BaAl2S4 (P4/nbm), (100) surface, 11.5 Å film by HISS+SOC (remark: doubtful: it includes the strain energy of another functional's geometry) => surface formation energy 0.25 J m⁻²
(10-10) Nb3CN2 surface (P-62m), 4.4 Å thick film by DFT-PBEsol => WF 3.81 eV
HfSeH2 (R-3m), 2D form, 1-layer-thick film by DFT-PBEsol => electron band mass 1.02 m_e
MoSi2-type PdTi2 (I4/mmm), substitutional Bi impurity at the Pd site (Bi_Pd), site fraction 1/9 by DFT-r2SCAN => density of states within about 0.4 eV of the Fermi energy 0.780 states/eV per atom
WCoP2 (P6_3/mmc) by N12 => volume 12.6 Å3/atom
SrYAu2Zn2 (P-3m1), (11-20) surface, 6.8 Å film by DFT-PBEsol (remark: doubtful) => density of states within about 0.2 eV of the Fermi energy 0.878 states/eV per atom
PtCo8Nb3 (P3m1), substitutional Ta impurity at the Nb site (Ta_Nb) (next to 12 Co, 1 Nb and 3 Pt), site fraction 1/9 by SOGGA11 (remark: not the ground state) => density of states within about 0.4 eV of the Fermi energy 1.353 states/eV per atom, spin polarization near the Fermi level -4.08 %, net spin magnetic moment per cell 3.345 μB, maximum local spin moment 0.412 μB
(101) In4Ba9 surface (I4/m), 16.2 Å thick film by DFT-HSE06 (remark: doubtful: it includes the strain energy of another functional's geometry) => surface formation energy 0.34 J m⁻²